crystal  space group  functional  ΔEf [eV atom⁻¹]  observed
hexagonal YAlO3  P63/mmc  vdW-DF-cx  -3.39  YAlO3 (perovskite, Pnma): formation enthalpy -1813.4 kJ/mol (298 K)
KIn(TeO3)2  Pnma, #62  r²SCANh  -1.48  -
Pb7Bi4Se13  C2/m, #12  PBE0  -0.52  -
L12 LuPd3  -  LAK  -0.82  -
Pr3Ga3Ge2O10S3  P-62c, #190  SCAN  -2.34  -
alpha-LiAlSi2O6  -  revPBE  -2.60  formation enthalpy -3055 kJ/mol (α-spodumene)
empressite (AgTe)  -  HSE06+D3  -0.09  -
C15 ZrCr2  Fd-3m  r2SCAN  0.12  -